First-principles data

According to DFT-r2SCAN, a tantalum interstitial (Taᵢ) in WN [Pm-3m, cubic] has a Ta Bader charge of 1.97 e, a local magnetic moment on Ta of 0 Bohr magnetons, a defect relaxation volume of 9.3 Å³ and a minimum Ta-N distance of 2.14 Å.